compound  case  method  remark  out-of-plane IR intensity per cell [km/mol]
α-cristobalite SiO2(101) with 4.9 single silanols per nm²  band of the C-C stretch of CH bonded to two C and Hf (mixed with the bend of CH bonded to two C and Hf; C-C stretch of CH3 bonded to C; the highest in wavenumber of 3 such; 2 modes per cell) at the reacting site after the step O-H* + Hf(MeCp)2Me(OMe) → O-Hf(MeCp)2Me* + MeOH, 1.6 nm² cell  DFT (PBEsol)  not checked against measurements; the product may have lower forms  2.0